DFT results

HSEsol run on VB3 [R-3m], (11-20) surface, 4.4 Å film (remark: doubtful: it includes the strain energy of another functional's geometry) finished: surface energy = 3.58 J/m2
HSE06+D3(BJ) run on ordered W0.75Mo0.25SSe0.5Te0.5 [P3m1], arsenic on the sulfur site (site 4 of 4), substituted fraction x = 1/16 (remark: doubtful) finished: net spin moment of the cell = 0.500 μB, largest spin moment on one atom = 0.094 μB
DFT (LDA) run on Nb-In compound Nb3In [P4/mmm] (remark: doubtful) finished: mean Fermi velocity = 3.124 10⁵ m/s
PET-OMat-S (machine-learned potential) run on GeSi6C [R3m] finished: volume = 18.4 Å³/atom
HSEsol run on HfSeTe [P21/m] finished: calculated band gap = 0.23 eV
HSE03 run on YNiGe2 [Cmcm], (001) surface, 6.2 Å film finished: calculated band gap = 0.00 eV
WC run on MnZnSiO5 [P-1] (remark: not the ground state) finished: calculated widest gap near the Fermi level = 0.954 eV, calculated gap between filled and empty levels = 0.954 eV
r²SCAN+SOC run on HgSnBi2 [Fm-3m], Al substituting for Sn, 1 in 8 (remark: doubtful) finished: substitution energy = 0.00 eV
DFT (LDA) run on Al2TeS [P4/mmm] finished: density of states within about 0.4 eV of the Fermi level = 0.349 states/eV per atom, energy of mixing from AlTe and AlS in the Fm-3m structure = 108.9 meV/atom
DFT-PBEsol run on magnesium lanthanum palladium silicide MgLaPdSi2 [I-4m2] finished: bulk modulus = 102 GPa
DFT-r2SCAN run on Ti-Ru-Pt-Al compound TiRu2Pt2Al3 [P4mm] finished: lattice constant a = 3.096 Å, lattice constant c = 11.77 Å
optB88-vdW run on cesium strontium antimonide CsSrSb [P4/nmm] finished: volume = 48.5 Å³/atom
DFT-PBEsol run on CuGeF6 [P-1] finished: largest spin moment on one atom = 0.750 μB
PET-OMat-S (machine-learned potential) run on Cd2BeSeTe2(100) [I-4m2], 10.6 Å thin film finished: surface energy = 0.24 J/m2
SOGGA11 run on ordered Ge0.9375Si0.0625 [Cm], neutral vacancy on the silicon sublattice, calculated in a cell of 64 atoms finished: calculated gap between filled and empty levels = 0.000 eV
mBEEF run on tantalum niobium tungsten sulfide Ta2NbWS8 [P-6m2], neutral vacancy on the sulfur sublattice (site 3 of 4), 36-atom simulation cell, with respect to the elemental phases (remark: doubtful: it includes the strain energy of another functional's geometry) finished: defect formation energy = 2.18 eV